Computed values

Calculations on the etch step (*Si)2(*SiCl)Si• + NF3(g) → (*Si)2(*SiCl)SiF + NF2(g) (the dangling bond taking F from NF3) on Si(100)(2×1) with two Cl atoms per dimer (one on each Si) (1.18 nm² cell) with transition-state theory on r²SCAN+rVV10 (remark: this method missed its lab check on barriers; semilocal DFT tends to lower or remove radicals' barriers) yield a log10 of the forward rate per vacant site (s⁻¹) from the gas at a reactant partial pressure of 1 Torr and 25 °C of 3.2, a log10 of the forward rate per vacant site (s⁻¹) from the gas at a reactant partial pressure of 1 Torr and 250 °C of 3.0, a log10 of the forward rate per vacant site (s⁻¹) from the gas at a reactant partial pressure of 1 Torr and 600 °C of 3.2, a log₁₀ of the surface reaction rate constant k (s⁻¹) from the adsorbed state at 25 °C of 10.7 and a log₁₀ of the surface reaction rate constant k (s⁻¹) from the adsorbed state at 250 °C of 11.5.